First-principles data

| formula | symmetry | case | experiment | functional | remark | heat of formation [eV per atom] |
|---|---|---|---|---|---|---|
| monoclinic Bi2Sb2P3I3 | Cm | - | - | LDA | doubtful: it includes the strain energy of another functional's geometry | 0.01 |
| orthorhombic SiSn | Pmm2 | - | - | PBEsol | doubtful: it includes the strain energy of another functional's geometry | 0.13 |
| hexagonal zirconium monoarsenide (ZrAs) | P63/mmc | initial structure: wurtzite | - | PET-OMat-S (machine-learned potential) | - | -0.84 |
| cubic Cs2RbBiF6 | Fm-3m | - | - | PET-MAD-S 1.6 (machine-learned potential) | - | -2.85 |
| monoclinic ZrTi2CoSi4 | Pm | - | - | PET-OMat-S (machine-learned potential) | - | -0.57 |
| tetragonal Pb2AlNbO6 | P4/mmm | - | - | PBEsol | - | -2.22 |
| triclinic Ag3NiB3O7 | P-1 | - | - | PBE+U | - | -1.78 |
| monoclinic CaCr2GeO6 | Cc | - | - | PBE+U | - | -2.44 |
| SnZn2O3 | P3m1 | - | - | PBE | - | -1.21 |
| rhombohedral CuGaF4 | R-3m | - | - | LDA | doubtful: it includes the strain energy of another functional's geometry | -1.96 |
| TiTaAl4 | Amm2 | - | - | PET-MAD-S 1.6 (machine-learned potential) | - | -0.39 |
| hexagonal B6N5P | P-6m2 | - | - | rev-vdW-DF2 | - | -0.57 |
| tetragonal Hg4S2TeSe | P-4m2 | - | - | r²SCAN | doubtful: it includes the strain energy of another functional's geometry | -0.18 |
| orthorhombic Al3PAs2 | Imm2 | - | - | PBE | - | -0.54 |
| hexagonal Y2NiSi3 | P6/mmm | - | - | PBE | - | -0.86 |
| monoclinic NaVOF3 | C2/m | - | - | PBE+U | - | -2.92 |
| monoclinic TaVSe5 | Pm | - | - | PBE | - | -0.44 |
| ThSi2 | Fm-3m | - | ThSi2 (phase not stated): formation enthalpy -0.601 eV/atom (298 K) | PET-OMat-S (machine-learned potential) | - | 0.25 |
| monoclinic Ga4AsPSb2 | Pm | - | - | PBE+D3 | doubtful: the cell isn't fully relaxed | -0.26 |
| cubic NbAl2 | Fm-3m | - | - | r²SCAN | - | 0.46 |
| orthorhombic InGaPAs | Pmm2 | - | - | r2SCAN+rVV10 | doubtful: it includes the strain energy of another functional's geometry | -0.37 |
| PbWSe4 | P2/m | - | - | rSCAN | doubtful: it includes the strain energy of another functional's geometry | -0.29 |
| orthorhombic Co7FeNi8 | Fmmm | - | - | r2SCAN+rVV10 | doubtful: it includes the strain energy of another functional's geometry | -0.04 |
| monoclinic W2NbCN2 | Cm | ordering with Cm symmetry, 56% of pairs unlike | - | PET-OMat-S (machine-learned potential) | - | -0.39 |
| ScGa2BN4 | Pm | - | - | PET-MAD-S 1.6 (machine-learned potential) | - | -0.89 |
| orthorhombic RuC2 | Pmmn | - | - | PBE | - | 0.47 |
| cubic manganese(II) selenide (MnSe) | Fm-3m | - | formation enthalpy -154.9 kJ/mol | PBEsol | not the ground state; doubtful | -0.26 |
| beta-NaFeO2-type zinc germanium nitride | - | - | - | revPBE+D3(BJ) | - | -0.34 |
| TiVW2N2 | C2221 | - | - | LDA | doubtful: it includes the strain energy of another functional's geometry | -0.91 |
| hexagonal ScWC2 | P63/mmc | - | - | PET-OMat-S (machine-learned potential) | - | -0.47 |
| PbSrZr2O6 | Cmmm | - | - | PBEsol | - | -2.94 |
| rhombohedral BiIn2GaO6 | R3 | - | - | PBE | - | -1.41 |